Computed values

According to DFT (r2SCAN), BaSi4O9 [C2] (on the lattice of PbSi4O9) (remark: without LO-TO splitting) has a maximum zone-center phonon frequency (no LO-TO splitting) of 1061 cm-1.